crystal, symmetry, method, result
Ca2Pd4GeAs3, P-4m2, r2SCAN meta-GGA, unscreened Drude plasma energy 4.42 eV; lowest principal unscreened plasma frequency 4.22 eV; position of the lowest plasmon resonance 14.46 eV; plasmonic figure of merit −ε′/ε″ at 633 nm 0.92; solar absorptance at zero transmittance 38 %; visible light transmittance of a 10 nm film 49 %
V3Ru7, Immm, r2SCAN meta-GGA, unscreened Drude plasma energy 3.84 eV; lowest principal unscreened plasma frequency 3.12 eV; position of the lowest plasmon resonance 10.90 eV; plasmonic figure of merit −ε′/ε″ at 633 nm 0.03; solar absorptance at zero transmittance 30 %; visible light transmittance of a 10 nm film 7 %
Ba5Ga3Al2Sn, P-6m2, r2SCAN meta-GGA, unscreened Drude plasma energy 1.85 eV; lowest principal unscreened plasma frequency 1.48 eV; position of the lowest plasmon resonance 10.31 eV; solar absorptance at zero transmittance 49 %; visible light transmittance of a 10 nm film 26 %; spectral width of the indefinite-permittivity range 0.00 eV
SrMg2Ni2, I4/mmm, r2SCAN meta-GGA, unscreened Drude plasma energy 4.40 eV; lowest principal unscreened plasma frequency 3.83 eV; position of the lowest plasmon resonance 9.34 eV; plasmonic figure of merit −ε′/ε″ at 633 nm 0.35; solar absorptance at zero transmittance 35 %; visible light transmittance of a 10 nm film 23 %
Y2RuAl4Ge2, I4/mmm, r2SCAN meta-GGA, unscreened Drude plasma energy 3.39 eV; lowest principal unscreened plasma frequency 2.77 eV; position of the lowest plasmon resonance 15.91 eV; solar absorptance at zero transmittance 50 %; visible light transmittance of a 10 nm film 33 %; spectral width of the indefinite-permittivity range 0.00 eV
Y2Ni3GaSi4, P-4m2, r2SCAN meta-GGA, unscreened Drude plasma energy 4.69 eV; lowest principal unscreened plasma frequency 2.82 eV; position of the lowest plasmon resonance 17.14 eV; solar absorptance at zero transmittance 46 %; visible light transmittance of a 10 nm film 25 %; spectral width of the indefinite-permittivity range 0.00 eV
La2PdPt3Sn2, P3m1, r2SCAN meta-GGA, unscreened Drude plasma energy 4.98 eV; lowest principal unscreened plasma frequency 3.83 eV; position of the lowest plasmon resonance 12.43 eV; plasmonic figure of merit −ε′/ε″ at 633 nm 0.11; solar absorptance at zero transmittance 44 %; visible light transmittance of a 10 nm film 44 %
Hf2Zn3Ga3, Pmmm, r2SCAN meta-GGA, unscreened Drude plasma energy 5.66 eV; lowest principal unscreened plasma frequency 5.51 eV; position of the lowest plasmon resonance 15.90 eV; solar absorptance at zero transmittance 45 %; visible light transmittance of a 10 nm film 16 %; spectral width of the indefinite-permittivity range 0.00 eV
rocksalt nickel hydride, -, r2SCAN meta-GGA, unscreened Drude plasma energy 5.84 eV; plasmonic figure of merit −ε′/ε″ at 633 nm 0.46; solar absorptance at zero transmittance 37 %; visible light transmittance of a 10 nm film 40 %; mean imaginary dielectric constant ε₂ due to interband transitions at wavelengths of 800 to 2500 nm 25
Mo2Ni6Cu, P4_2/mnm, r2SCAN meta-GGA, unscreened Drude plasma energy 2.05 eV; lowest principal unscreened plasma frequency 1.84 eV; position of the lowest plasmon resonance 14.39 eV; solar absorptance at zero transmittance 36 %; visible light transmittance of a 10 nm film 8 %; spectral width of the indefinite-permittivity range 0.00 eV
YZr3Ir2, Pmc2_1, r2SCAN meta-GGA, unscreened Drude plasma energy 2.68 eV; lowest principal unscreened plasma frequency 2.40 eV; position of the lowest plasmon resonance 14.33 eV; solar absorptance at zero transmittance 49 %; visible light transmittance of a 10 nm film 26 %; spectral width of the indefinite-permittivity range 0.00 eV
MgPdZnGa2, P2_1/m, r2SCAN meta-GGA, unscreened Drude plasma energy 4.84 eV; lowest principal unscreened plasma frequency 3.28 eV; position of the lowest plasmon resonance 13.58 eV; plasmonic figure of merit −ε′/ε″ at 633 nm 0.19; solar absorptance at zero transmittance 37 %; visible light transmittance of a 10 nm film 15 %
TiCo6Si6, P6/mmm, r2SCAN meta-GGA, unscreened Drude plasma energy 3.39 eV; lowest principal unscreened plasma frequency 2.14 eV; position of the lowest plasmon resonance 20.95 eV; solar absorptance at zero transmittance 47 %; visible light transmittance of a 10 nm film 35 %; spectral width of the indefinite-permittivity range 0.19 eV
Ti3Mn2Co, P4/mmm, r2SCAN meta-GGA, unscreened Drude plasma energy 4.24 eV; lowest principal unscreened plasma frequency 3.41 eV; position of the lowest plasmon resonance 10.55 eV; solar absorptance at zero transmittance 44 %; visible light transmittance of a 10 nm film 18 %; spectral width of the indefinite-permittivity range 0.00 eV
Pt3BBi, C2/m, r2SCAN meta-GGA, unscreened Drude plasma energy 4.33 eV; lowest principal unscreened plasma frequency 4.00 eV; position of the lowest plasmon resonance 17.08 eV; solar absorptance at zero transmittance 38 %; visible light transmittance of a 10 nm film 19 %; spectral width of the indefinite-permittivity range 0.00 eV
Ta2Pt, Fmmm, r2SCAN meta-GGA, unscreened Drude plasma energy 5.77 eV; lowest principal unscreened plasma frequency 5.28 eV; position of the lowest plasmon resonance 15.83 eV; solar absorptance at zero transmittance 40 %; visible light transmittance of a 10 nm film 16 %; spectral width of the indefinite-permittivity range 0.00 eV